First-principles data

compound; space group; theory; remark; conduction-band effective mass [m₀]
AlGa₃Te₃Se; Cm, no. 8; rev-vdW-DF2; doubtful: it relaxed to a cell whose proportions differ from the given one's by over 8%; 0.29